[an optimally tuned hybrid with spin-orbit coupling] KYSe2 (No. 166): theoretical band gap = 3.4 eV
[r2SCAN] MnFeSi2N4 (No. 4): largest atomic moment = 3.84 μB, magnetisation = 0.00 T, lead of parallel spins over the best other order = -283 meV per magnetic atom
[r2SCAN] Nd5Fe4Ni15B6 (No. 191) (remark: 4f moments left out; the magnetic order is undecided): net magnetic moment = 0.0 μB per atom
[r2SCAN+U] nickel molybdate (No. 12): volume = 13 Å³ per atom